First-principles data

With r2SCAN with semicore states, we obtain for a Zn atom (bonded to 4 O at 1.88 to 2.09 Å) in amorphous InGaZnO4 (cooled at 3 K/ps) (defect-free, quenched sample 7) (remark: such values missed their lab check; a learned potential made the glass) a ⁶⁷Zn quadrupolar coupling constant C_Q of 23.7 MHz.